Calculated properties

1. Mg₂LaZn₄ (100) surface (I4/mmm, #139), 3.5 Å film: HSE workfunction 3.81 eV
2. Mg₆Ir₂Ag (101̄0) surface (P3̄m1, #164), 7.9 Å film: r²SCAN workfunction 3.83 eV